Computed values

With PET-OMat-S (machine-learned potential), we obtain for a Ca atom occupying a La lattice site in La2Ru3Fe (R-3m) (1 of 8 replaced) a ΔE_sub of 0.70 eV.